DFT results

HSE06 run on lanthanum copper oxysulfide (LaCuOS) [No. 129] finished: high-frequency dielectric constant ε_∞ = 5.99, refr. index = 2.45, birefringence magnitude = 0.164, sub-bandgap reflectance = 0.176, electronic polarizability α_e = 10.1 Å³ per formula unit
r2SCAN run on AgScSnS4 [Imma] finished: high-frequency dielectric constant ε_∞ = 8.24, lattice contribution to the static dielectric constant = 6.66, refr. index = 2.87, birefringence magnitude = 0.118, sub-bandgap reflectance = 0.234, electronic polarizability α_e = 26.3 Å³ per formula unit
r2SCAN run on RbAu(IO3)4 [No. 5] finished: high-frequency dielectric constant ε_∞ = 3.93, lattice contribution to the static dielectric constant = 4.48, refr. index = 1.98, birefringence magnitude = 0.304, sub-bandgap reflectance = 0.109, electronic polarizability α_e = 35.5 Å³ per formula unit
r²SCAN+U and HSE06 run on SrFe2(PO4)2 [P21/c] finished: high-frequency dielectric constant ε_∞ = 2.93, lattice contribution to the static dielectric constant = 7.23, refr. index = 1.71, birefringence magnitude = 0.029, sub-bandgap reflectance = 0.069, electronic polarizability α_e = 15.0 Å³ per formula unit
r2SCAN run on TiSn7O16 (titanium tin oxide) [No. 71] finished: high-frequency dielectric constant ε_∞ = 4.37, lattice contribution to the static dielectric constant = 11.4, refr. index = 2.09, birefringence magnitude = 0.127, sub-bandgap reflectance = 0.125, electronic polarizability α_e = 36.0 Å³ per formula unit
r²SCAN and r²SCAN+rVV10 run on Tl2(C2H2O4)(C2O4) [No. 14] finished: high-frequency dielectric constant ε_∞ = 3.27, lattice contribution to the static dielectric constant = 6.84, refr. index = 1.81, birefringence magnitude = 0.139, sub-bandgap reflectance = 0.083, electronic polarizability α_e = 20.2 Å³ per formula unit
r2SCAN run on Ruddlesden-Popper K3Zn2F7 finished: high-frequency dielectric constant ε_∞ = 2.16, lattice contribution to the static dielectric constant = 5.30, refr. index = 1.47, birefringence magnitude = 0.007, sub-bandgap reflectance = 0.036, electronic polarizability α_e = 11.5 Å³ per formula unit
r2SCAN run on BaSrTi2O6 [P4/mmm] (remark: has imaginary modes) finished: high-frequency dielectric constant ε_∞ = 5.84, refr. index = 2.42, birefringence magnitude = 0.002, sub-bandgap reflectance = 0.172, electronic polarizability α_e = 18.2 Å³ per formula unit, highest infrared-active longitudinal optical mode frequency = 778 1/cm [observed: Ba0.5Sr0.5TiO3 (alloy, Pm-3m): electronic permittivity 5.37 (298 K, square of refractive index, film deposited at 0% OMR, refractive index squared), refractive index 2.37 (film, at 600 nm, 298 K)]
HSE06 run on RbSmP4O12 [No. 15] finished: high-frequency dielectric constant ε_∞ = 2.53, refr. index = 1.59, birefringence magnitude = 0.003, sub-bandgap reflectance = 0.052, electronic polarizability α_e = 20.0 Å³ per formula unit
r²SCAN and r²SCAN+rVV10 run on Cs3BP2 [No. 15] finished: high-frequency dielectric constant ε_∞ = 4.29, lattice contribution to the static dielectric constant = 4.22, refr. index = 2.07, birefringence magnitude = 0.355, sub-bandgap reflectance = 0.122, electronic polarizability α_e = 27.0 Å³ per formula unit
HSE06 run on rocksalt-derived Mg2NbN3 [No. 12] finished: high-frequency dielectric constant ε_∞ = 7.68, refr. index = 2.77, birefringence magnitude = 0.406, sub-bandgap reflectance = 0.221, electronic polarizability α_e = 10.3 Å³ per formula unit
HSE06 run on Ba2MnTe3 (barium manganese telluride) [No. 62] finished: high-frequency dielectric constant ε_∞ = 6.07, refr. index = 2.46, birefringence magnitude = 0.020, sub-bandgap reflectance = 0.179, electronic polarizability α_e = 32.7 Å³ per formula unit
r²SCAN+U and HSE06 run on V6O7F5 [P1] finished: high-frequency dielectric constant ε_∞ = 4.91, lattice contribution to the static dielectric constant = 11.2, refr. index = 2.22, birefringence magnitude = 0.340, sub-bandgap reflectance = 0.143, electronic polarizability α_e = 26.1 Å³ per formula unit
HSE06 run on vanadium(III) oxyfluoride (VOF) [No. 4] finished: high-frequency dielectric constant ε_∞ = 4.12, refr. index = 2.03, birefringence magnitude = 0.162, sub-bandgap reflectance = 0.115, electronic polarizability α_e = 4.01 Å³ per formula unit
r2SCAN run on erbium stannate (Er2Sn2O7) [No. 227] finished: high-frequency dielectric constant ε_∞ = 4.01, lattice contribution to the static dielectric constant = 15.2, refr. index = 2.00, birefringence magnitude = 0.000, sub-bandgap reflectance = 0.111, electronic polarizability α_e = 16.5 Å³ per formula unit
r2SCAN run on Pr4O4(PO4)Cl [No. 31] finished: high-frequency dielectric constant ε_∞ = 3.67, lattice contribution to the static dielectric constant = 13.6, refr. index = 1.92, birefringence magnitude = 0.095, sub-bandgap reflectance = 0.099, electronic polarizability α_e = 25.4 Å³ per formula unit